We ran r2SCAN on NaCu₂NbS₄ (space group Ama2) and found that its quadrupole coupling size (Nb) is 31.2 MHz and its highest NQR line (Nb) is 5.19 MHz.